TaTiN<sub>2</sub> (tantalum titanium nitride) in P-6 by PBE => E<sub>f</sub> -1.31 eV per atom
Sn<sub>3</sub>GeO<sub>4</sub> in Cm by r2SCAN+rVV10 (remark: doubtful: it includes the strain energy of another functional's geometry) => E<sub>f</sub> -1.24 eV per atom